C$_{3}$HfSi$_{2}$ (Imm2, #44) was studied in DFT-HSE06, where its theoretical energy gap equals 1.22 eV.